Ag2GeLi (Fm-3m, cubic) was studied in PW91, where its density of states within about 0.2 eV of the Fermi energy equals 0.253 states/eV per atom and its average Fermi velocity equals 9.872 10⁵ m/s. 8H-ZnS (P63mc) (-1.5% uniaxial strain along [0001]) was studied in Stillinger-Weber (force field), where its strain energy Es equals 0.896 meV per atom and its uniaxial stress σ (positive in tension) equals -1.039 GPa.